DFT results

When rhombohedral ScTaC2 in R-3m is calculated with r2SCAN, for the best-conducting or the mean polarisation (remark: above a zero of ε1 at 0.64 eV that is too damped to count), the lowest plasmon energy for the most conductive or the average polarisation is 17.61 eV.
When monoclinic RhIrO4 in P21/c (wavelength: 633, thickness: 200) is calculated with PBEsol, for the best-conducting or the mean polarisation (remark: above a zero of ε1 at 1.31 eV that is too damped to count), the lowest plasmon energy for the most conductive or the average polarisation is 9.40 eV.
When rhombohedral Li5Mg2In2Al in R-3m (wavelength: 300, thickness: 10) is calculated with PBEsol, for the best-conducting or the mean polarisation, the lowest plasmon energy for the most conductive or the average polarisation is 11.41 eV.
We ran PBEsol, for the best-conducting or the mean polarisation on rhombohedral Li3PdGa in R3m (wavelength: 633, thickness: 10) (remark: above a zero of ε1 at 4.44 eV that is too damped to count) and found that its lowest plasmon energy for the most conductive or the average polarisation is 12.45 eV.
We ran r2SCAN, for the best-conducting or the mean polarisation on hexagonal MgPdSn in P63mc (remark: above a zero of ε1 at 2.72 eV that is too damped to count) and found that its lowest plasmon energy for the most conductive or the average polarisation is 13.57 eV.
We ran r2SCAN, for the best-conducting or the mean polarisation on tetragonal CaAu2Ge2 in I4/mmm and found that its lowest plasmon energy for the most conductive or the average polarisation is 13.93 eV.
We ran r2SCAN, for the best-conducting or the mean polarisation on rhombohedral Li3Lu2Te4 in R-3m (wavelength: 633, thickness: 10) and found that its lowest plasmon energy for the most conductive or the average polarisation is 1.26 eV.
We ran r2SCAN+rVV10, for the best-conducting or the mean polarisation on tetragonal SrIr2Si2 in I4/mmm (remark: above a zero of ε1 at 2.00 eV that is too damped to count) and found that its lowest plasmon energy for the most conductive or the average polarisation is 16.53 eV.
When tetragonal UIr2B2C in I4/mmm (wavelength: 633, thickness: 10) is calculated with r2SCAN, for the best-conducting or the mean polarisation, the lowest plasmon energy for the most conductive or the average polarisation is 18.82 eV.
We ran r2SCAN, for the best-conducting or the mean polarisation on hexagonal SrCu in P63/mmc and found that its lowest plasmon energy for the most conductive or the average polarisation is 5.75 eV.
We ran r2SCAN, for the best-conducting or the mean polarisation on cubic Li2MgIn in Fm-3m and found that its lowest plasmon energy for the most conductive or the average polarisation is 11.16 eV.
We ran r2SCAN, for the best-conducting or the mean polarisation on cubic PtSbTe in P213 and found that its lowest plasmon energy for the most conductive or the average polarisation is 18.35 eV.
When tetragonal MgSn2 in I41/amd is calculated with r2SCAN, for the best-conducting or the mean polarisation, the lowest plasmon energy for the most conductive or the average polarisation is 14.06 eV.
We ran r2SCAN, for the best-conducting or the mean polarisation on Sc4Se4S in I4/m (remark: above a zero of ε1 at 1.40 eV that is too damped to count) and found that its lowest plasmon energy for the most conductive or the average polarisation is 10.46 eV.
We ran r2SCAN+rVV10, for the best-conducting or the mean polarisation on orthorhombic RbK2Hg3 in Cmcm and found that its lowest plasmon energy for the most conductive or the average polarisation is 2.60 eV.
When tetragonal BaSb2Te5 in P4/mmm is calculated with r2SCAN, for the best-conducting or the mean polarisation, the lowest plasmon energy for the most conductive or the average polarisation is 4.43 eV.
When orthorhombic CaCuGa in Pnma is calculated with r2SCAN+rVV10, for the best-conducting or the mean polarisation, the lowest plasmon energy for the most conductive or the average polarisation is 12.70 eV.
We ran r2SCAN+rVV10, for the best-conducting or the mean polarisation on monoclinic ThCBr in C2/m and found that its lowest plasmon energy for the most conductive or the average polarisation is 1.50 eV.
When BaSi3 in P63/mmc (wavelength: 633, thickness: 10) is calculated with PBE, for the best-conducting or the mean polarisation, the lowest plasmon energy for the most conductive or the average polarisation is 11.71 eV.
When tetragonal BaPd2Te2 in I4/mmm (wavelength: 633, thickness: 10) is calculated with PBE, for the best-conducting or the mean polarisation, the lowest plasmon energy for the most conductive or the average polarisation is 1.58 eV.
When tetragonal LiMgCdIn in I-4m2 is calculated with r2SCAN, for the best-conducting or the mean polarisation, the lowest plasmon energy for the most conductive or the average polarisation is 10.81 eV.
We ran PBEsol, for the best-conducting or the mean polarisation on NaB2P2 in Pmm2 (wavelength: 633, thickness: 10) and found that its lowest plasmon energy for the most conductive or the average polarisation is 2.06 eV.
When hexagonal Nb3SiB5 in P-62m is calculated with r2SCAN, for the best-conducting or the mean polarisation, the lowest plasmon energy for the most conductive or the average polarisation is 22.67 eV.
We ran r2SCAN, for the best-conducting or the mean polarisation on tetragonal Sc2TiN3 in I4/mmm and found that its lowest plasmon energy for the most conductive or the average polarisation is 1.58 eV.